Simulation summary

CsKRb2Li4Te4 (I4mm), -1.5% biaxial strain in the (001) plane by r2SCAN => cell parameter a 6.905 Å, c lattice constant 16.28 Å, mass density 3.771 g/cc, ⟨dNN⟩ 3.121 Å, shortest Cs nearest-neighbour distance 3.731 Å, d_max from Cs to its first coordination shell 3.796 Å
TiSi3C4 (P-4m2) by r2SCAN => cell parameter a 3.132 Å, c lattice constant 8.991 Å, mass density 3.393 g/cc, ⟨dNN⟩ 1.908 Å
La6Al2O (Fm-3m) by r2SCAN => cell parameter a 10.12 Å, mass density 5.792 g/cc, ⟨dNN⟩ 2.746 Å, shortest Al nearest-neighbour distance 3.577 Å, d_max from Al to its first coordination shell 3.577 Å
Fe5Al2 (R-3m) by PBEsol => cell parameter a 4.019 Å, c lattice constant 17.37 Å, mass density 6.831 g/cc, ⟨dNN⟩ 2.407 Å
BaCuAlSi2 (I-4m2), +0.8% uniaxial strain parallel to [001] by r2SCAN => cell parameter a 4.382 Å, c lattice constant 10.37 Å, mass density 4.737 g/cc, ⟨dNN⟩ 2.707 Å, shortest Si nearest-neighbour distance 2.532 Å, d_max from Si to its first coordination shell 2.561 Å
WMoS3Se (P3m1) by r2SCAN+D3(BJ) => cell parameter a 3.201 Å, c lattice constant 12.52 Å, mass density 6.801 g/cc, ⟨dNN⟩ 2.425 Å, shortest Se nearest-neighbour distance 2.519 Å, d_max from Se to its first coordination shell 2.519 Å
NiAs-type TiAs, under an applied pressure of 8 GPa by r2SCAN => cell parameter a 3.586 Å, c lattice constant 5.976 Å, mass density 6.128 g/cc, ⟨dNN⟩ 2.553 Å, shortest As nearest-neighbour distance 2.553 Å, d_max from As to its first coordination shell 2.553 Å; vs expt.: TiAs (β, NiAs type, P63/mmc) at ambient pressure: a = 3.64, c = 6.15 Å
TiRu2 (Cmmm) by PBEsol => cell parameter a 3.856 Å, lattice constant b 11.79 Å, c lattice constant 3.707 Å, mass density 9.850 g/cc, ⟨dNN⟩ 2.626 Å
Ni2CuAl3 (Cmmm) by r2SCAN => cell parameter a 4.070 Å, lattice constant b 12.22 Å, c lattice constant 2.914 Å, mass density 6.000 g/cc, ⟨dNN⟩ 2.481 Å
NaSr2InI2Br4 (P1), under an applied pressure of 1 GPa by r2SCAN => cell parameter a 7.584 Å, lattice constant b 7.970 Å, c lattice constant 8.148 Å, mass density 3.927 g/cc, ⟨dNN⟩ 3.025 Å, shortest Br nearest-neighbour distance 2.898 Å
thortveitite-type Sc2Ge2O7, +1.5% (100) biaxial strain by r2SCAN => cell parameter a 6.482 Å, lattice constant b 8.831 Å, c lattice constant 4.995 Å, mass density 4.142 g/cc, ⟨dNN⟩ 1.810 Å, shortest Sc nearest-neighbour distance 2.074 Å
Ca2MoO5 (C2), at 6 GPa by HSE06 => cell parameter a 10.20 Å, lattice constant b 4.221 Å, c lattice constant 6.346 Å, mass density 3.769 g/cc, ⟨dNN⟩ 1.924 Å
HfZrTa2Si2 (Cm) by r2SCAN => cell parameter a 8.976 Å, lattice constant b 5.152 Å, c lattice constant 6.348 Å, mass density 10.99 g/cc, ⟨dNN⟩ 2.660 Å, lattice angle β of the conventional cell 134.9 °
Ta3W3N4 (P4mm) by r2SCAN => cell parameter a 3.026 Å, c lattice constant 12.70 Å, mass density 16.43 g/cc, ⟨dNN⟩ 2.183 Å
ZrIr2Zn (P4/mmm) by r2SCAN => cell parameter a 4.170 Å, c lattice constant 3.566 Å, mass density 14.49 g/cc, ⟨dNN⟩ 2.744 Å
TaWSe3Te (P3m1), +1.5% (0001) biaxial strain by r2SCAN+rVV10 => cell parameter a 3.481 Å, c lattice constant 13.28 Å, mass density 8.689 g/cc, ⟨dNN⟩ 2.608 Å, shortest Se nearest-neighbour distance 2.572 Å, d_max from Se to its first coordination shell 2.576 Å
CsLiSnBr4Cl2 (C2), -2% (001) biaxial strain by HSE06 => cell parameter a 6.684 Å, lattice constant b 11.76 Å, c lattice constant 8.187 Å, mass density 3.352 g/cc, ⟨dNN⟩ 2.641 Å, shortest Br nearest-neighbour distance 2.605 Å
Bi2Sb2S3Te3 (R-3m) by r2SCAN+D3(BJ) => cell parameter a 4.147 Å, c lattice constant 58.86 Å, mass density 6.482 g/cc, ⟨dNN⟩ 2.900 Å
chalcopyrite CuInS2 (I-42d) by r2SCAN => cell parameter a 5.521 Å, c lattice constant 11.13 Å, mass density 4.747 g/cc, ⟨dNN⟩ 2.356 Å, In–neighbour distance averaged over the 4 closest atoms 2.490 Å; vs expt.: a = 5.523, c = 11.12 Å, density 4.73 g/cm³ (tetragonal)
HfAuGa (F-43m) by r2SCAN => cell parameter a 6.225 Å, mass density 12.26 g/cc, ⟨dNN⟩ 2.695 Å
Cu2InGaTe4 (I-42m), +0.5% (001) biaxial strain by r2SCAN => cell parameter a 6.172 Å, c lattice constant 12.14 Å, mass density 5.903 g/cc, ⟨dNN⟩ 2.622 Å, shortest Te nearest-neighbour distance 2.581 Å, d_max from Te to its first coordination shell 2.829 Å
LiZrRuSb (F-43m) by r2SCAN => cell parameter a 6.420 Å, mass density 8.056 g/cc, ⟨dNN⟩ 2.780 Å
ordered PbS0.6Se0.4 (R-3m), -4.5% uniaxial strain parallel to [0001] by r2SCAN => cell parameter a 4.350 Å, c lattice constant 50.08 Å, mass density 7.831 g/cc, ⟨dNN⟩ 3.008 Å, shortest S nearest-neighbour distance 2.985 Å, d_max from S to its first coordination shell 2.989 Å
C2F4 (P21/c) by HSE06+D3 => cell parameter a 4.484 Å, c lattice constant 6.319 Å, mass density 2.154 g/cc, ⟨dNN⟩ 1.318 Å, lattice angle β of the conventional cell 118.5 °, shortest F nearest-neighbour distance 1.318 Å
ordered Ba0.25Sr0.75O (Pm-3m), under an applied pressure of 2 GPa by r2SCAN => cell parameter a 5.239 Å, mass density 5.359 g/cc, ⟨dNN⟩ 2.620 Å, shortest Sr nearest-neighbour distance 2.620 Å, d_max from Sr to its first coordination shell 2.620 Å, ΔV/V0 -2.141 %
WCo (Pmma), -0.75% (001) biaxial strain by r2SCAN => cell parameter a 4.231 Å, lattice constant b 2.621 Å, c lattice constant 4.579 Å, mass density 15.88 g/cc, ⟨dNN⟩ 2.573 Å, shortest W nearest-neighbour distance 2.573 Å
La2Fe2Al2C (C2/m), -0.8% (001) biaxial strain by r2SCAN => cell parameter a 11.24 Å, lattice constant b 4.139 Å, c lattice constant 7.472 Å, mass density 5.734 g/cc, ⟨dNN⟩ 2.222 Å, shortest Al nearest-neighbour distance 2.387 Å
Mo2SSeTe2 (P3m1) by r2SCAN+D3(BJ) => cell parameter a 3.376 Å, c lattice constant 13.40 Å, mass density 7.008 g/cc, ⟨dNN⟩ 2.586 Å
ordered GaP0.5Sb0.5 (R3m), -1.2% (0001) biaxial strain by r2SCAN => cell parameter a 4.052 Å, c lattice constant 40.44 Å, mass density 5.062 g/cc, ⟨dNN⟩ 2.444 Å, shortest Sb nearest-neighbour distance 2.554 Å, d_max from Sb to its first coordination shell 2.651 Å
SrCuH3 (Cmc21), under an applied pressure of 5 GPa by r2SCAN => cell parameter a 4.837 Å, lattice constant b 10.50 Å, c lattice constant 4.423 Å, mass density 4.559 g/cc, ⟨dNN⟩ 1.768 Å, shortest H nearest-neighbour distance 1.597 Å
Ti4Co7Ni (P2/m), under an applied pressure of 5 GPa by r2SCAN => cell parameter a 4.620 Å, lattice constant b 4.630 Å, c lattice constant 6.539 Å, mass density 7.867 g/cc, ⟨dNN⟩ 2.434 Å, shortest Ti nearest-neighbour distance 2.696 Å
rutile HfO2, under an applied pressure of 2.5 GPa by r2SCAN => cell parameter a 4.817 Å, c lattice constant 3.213 Å, mass density 9.375 g/cc, ⟨dNN⟩ 2.078 Å, average nearest-neighbor distance at the 6-coordinate Hf site 2.082 Å; vs expt.: HfO2 (phase not stated) at ambient pressure: density 10.2 g/cm³